- C7H6S5 [P-1, #2]: r²SCAN+rVV10 linear pressure coefficient of Eg -111 meV/GPa, calculated dE_g/d ln V 1.24 eV, calculated dE_g^dir/d ln V 0.83 eV, bulk modulus B 11.2 GPa
- KTiBr3 [P1]: r²SCAN+U+rVV10 linear pressure coefficient of Eg 127 meV/GPa, calculated dE_g/d ln V -2.00 eV, calculated dE_g^dir/d ln V -1.97 eV, logarithmic volume derivative of the magnetic moment 0.14, bulk modulus B 15.7 GPa